With DFT (r2SCAN), we obtain for a native phosphorus interstitial in cubic GaP (charge 0, Cs symmetry, atom: the defect's P, with 1 P and 1 Ga as neighbours) a P–P–Ga bond angle of 116 degrees.